{"formula": "GaInO3", "sg": "R3c, #161", "case": "biaxially strained by +3% in the (0001) plane, cell otherwise fixed", "xc": "WC", "electron effective mass [m0]": 0.13}
{"formula": "WMo3S8", "sg": "Pmm2, #25", "case": "biaxial ε_∥ = +3%, (010) plane", "xc": "rev-vdW-DF2", "electron effective mass [m0]": 0.61}
{"formula": "Sr2ZrTiO6", "sg": "Fm-3m, #225", "case": "biaxial ε_∥ = +1%, (111) plane", "xc": "GGA-PBEsol", "electron effective mass [m0]": 0.58}
{"formula": "NaLiTaVO6", "sg": "R3, #146", "case": "biaxial ε_∥ = -1.2%, (11-20) plane", "xc": "GGA-PBE", "remark": "doubtful", "electron effective mass [m0]": 1.89}
{"formula": "GeSnSi4N8", "sg": "P1", "case": "-1.2% uniaxial strain along [100]", "xc": "GGA-PBEsol", "electron effective mass [m0]": 0.35}
{"formula": "GeBi2Sb2Te7", "sg": "P3m1, #156", "xc": "GLLB-SC", "electron effective mass [m0]": 0.14}
{"formula": "NiSnNb2O8", "sg": "C2/m, #12", "case": "biaxial ε_∥ = +0.5%, (001) plane", "xc": "PBE+U", "electron effective mass [m0]": 1.71}
{"formula": "RbAgO", "sg": "I4/mmm, #139", "case": "biaxial ε_∥ = -1.5%, (001) plane", "xc": "r2SCAN meta-GGA", "electron effective mass [m0]": 0.57}
{"formula": "Mg2GeZn2O5", "sg": "R3m", "xc": "GGA-PBE", "electron effective mass [m0]": 0.27}
{"formula": "MnZrO3", "sg": "R3c, #161", "case": "biaxial ε_∥ = -3%, (0001) plane", "xc": "r2SCAN meta-GGA", "remark": "doubtful", "electron effective mass [m0]": 1.67}
{"formula": "InAlO3", "sg": "R3, #146", "case": "biaxial ε_∥ = +0.75%, (0001) plane", "xc": "GLLB-SC", "electron effective mass [m0]": 0.35}
{"formula": "YLuF6", "sg": "P2/m, #10", "xc": "GGA-PBEsol", "electron effective mass [m0]": 0.54}
{"formula": "KAuO2", "sg": "Cmcm, #63", "case": "ε = +2% along [001], all other strain components zero", "xc": "GGA-PBE", "remark": "doubtful: the k-points may have missed a band edge, or a crossing of bands", "electron effective mass [m0]": 1.19}
{"formula": "InAlN2", "sg": "P3m1, #156", "xc": "PW91", "electron effective mass [m0]": 0.12}
{"formula": "YSc2Ga2N5", "sg": "R-3m, #166", "xc": "WC", "electron effective mass [m0]": 0.40}
{"formula": "InAl3O6", "sg": "Cm", "case": "-0.8% biaxial strain in the (001) plane", "xc": "GGA-PBEsol", "electron effective mass [m0]": 0.32}